Calculated properties

1. Ir deposition on an Ir(111) substrate by thermal ALD with sequential exposures to Ir(C5H7O2)(CO)2 and H2O2, doses: 10 Pa for 2 s then 100 Pa for 10 s, with 5 s purges, acac: acetylacetonate: a mean-field microkinetic model on r2SCAN+rVV10//rev-vdW-DF2 (worse than guessing on published processes) (remark: this model missed its lab check; the model has no sink for the precursor's carbon, so any that stays limits growth; self-limited growth) net areal density of Ir atoms added per cycle at 200 °C 3.0 atoms/nm², net areal density of Ir atoms added per cycle at 300 °C 3.7 atoms/nm²